tetragonal CuNaC2 (space group P4/mmm, tetragonal), biaxial ε∥ = -2%, (110) plane / r²SCAN+D4 (remark: without LO-TO splitting) / highest optical phonon frequency at Γ: 2073 cm⁻¹
Y2Se3 (space group C2/c) / PBEsol / calculated band-gap energy: 1.13 eV
chalcopyrite AgInS2 (space group I-42d), +2% uniaxial strain along [100] / SCAN / calculated band-gap energy: 0.78 eV [lab value: unstrained AgInS2 (tetragonal chalcopyrite, I-42d): band gap 1.87 eV]
tetragonal Ti2LaSi2C (space group P4/mmm, tetragonal) / r2SCAN / C33: 235.7 GPa / C44: 91.81 GPa / Poisson's ratio (Hill): 0.209 / polycrystalline P-wave velocity: 7.319 km/s / polycrystalline transverse sound velocity: 4.438 km/s / elastic Debye temperature θD: 568.1 K
Ca2Au3 (space group P-3m1) / PBEsol / volume: 24.2 A^3/atom
hexagonal Ir2Si (space group P-62m, hexagonal), at the lattice parameters of Pt2Si / PET-OMat-S (machine-learned potential) / lowest Γ-point phonon frequency excluding acoustic modes (imaginary reported as negative): -45.95 cm⁻¹
Cu2STe (space group R3m) / AM05 (remark: doubtful: it includes the strain energy of another functional's geometry) / formation energy per atom: -0.05 eV atom⁻¹
tetragonal LaPbO2Br (space group I4mm, tetragonal) / r2SCAN / lowest Γ-point phonon frequency excluding acoustic modes (imaginary reported as negative): 65.61 cm⁻¹ / mean phonon thermal conductivity κph at a temperature of 300 K: 4.080 W/m-K / lattice thermal conductivity perpendicular to the c axis at 300 K: 5.802 W/m-K / lattice thermal conductivity κL along c at 300 K: 0.636 W/m-K / average lattice thermal conductivity of the isotopically pure crystal at 300 K: 4.097 W/m-K
GaPSe4 (space group P-42c) / r2SCAN (remark: doubtful: it includes the strain energy of another functional's geometry) / formation energy per atom: -0.36 eV atom⁻¹
Ca2ZrFeO6 (space group Fm-3m), on the lattice of Ba2ZrFeO6 / MS-B86bl / average DOS within approximately ±0.2 eV of the Fermi level: 0.418 states/eV per atom / DOS spin polarization near EF: -100 % / maximum site-projected spin moment: 1.692 μ_B
tetragonal InK3Br4 (space group I4/mmm, tetragonal), biaxial ε∥ = +3.6%, (001) plane / DSH / calculated lowest direct band-gap energy E_dir: 4.685 eV
rhombohedral Cd3MgSSe3 (space group R3m, rhombohedral) / r2SCAN / effective mass of electrons: 0.14 m_0
triclinic Ga2ZnSTe2Se (space group P1, triclinic), biaxial ε∥ = +1.6%, (100) plane / PET-MAD-S 1.6 (machine-learned potential) / volume: 27.3 A^3/atom
tetragonal Mn3Nb2Ti (space group P4/mmm, tetragonal), -0.5% [100] uniaxial strain / r²SCAN+rVV10 / average DOS within approximately ±0.2 eV of the Fermi level: 0.526 states/eV per atom / DOS spin polarization near EF: -47.15 % / maximum site-projected spin moment: 0.502 μ_B
trigonal NbHf2Se2Te4 (space group P3m1, trigonal) / r²SCAN+D3(BJ)-ATM / average DOS within approximately ±0.2 eV of the Fermi level: 0.367 states/eV per atom
rhombohedral AuNa4RbP2 (space group R-3m, rhombohedral) / PBEsol / elastic Debye temperature θD: 196.7 K
NiAs-type BaO (space group P63/mmc) / B1WC / calculated lowest direct band-gap energy E_dir: 3.756 eV [lab value: BaO (NaCl type, Fm-3m): smallest direct gap 3.98 eV (single crystal, 2 K, direct gap at X point)]
HfCu5Al4 (space group P4/mmm) / vdW-DF2 / calculated band-gap energy: 0.00 eV
LaSc2Ga3 (space group P4/mmm), -1.6% biaxial strain in the (001) plane / r2SCAN (remark: without LO-TO splitting) / highest optical phonon frequency at Γ: 231 cm⁻¹
trigonal HgCdBeTe3 (space group P3m1, trigonal) / PBEsol (remark: without LO-TO splitting) / highest optical phonon frequency at Γ: 461 cm⁻¹
PdGeS4 (space group C2/m) / r²SCAN+D3(BJ) / hole effective mass mh* harmonically averaged over directions: 0.811 m_0
D019 Ti3In (space group P63/mmc) / PBEsol / volume: 17.5 A^3/atom
orthorhombic TiSiO4 (space group Cmmm, orthorhombic) / PBEsol (remark: doubtful) / static εr: 103.0 [lab value: Ti0.5Si0.5O2 (alloy): static permittivity 23 (sol-gel film calcined at 600 C, 0.5 kHz to 13 MHz, approximate)]
LiLuC2O6 (space group R-3), +2.4% uniaxial strain along [0001] / MACE-MPA-0 (machine-learned potential) / volume: 10.9 A^3/atom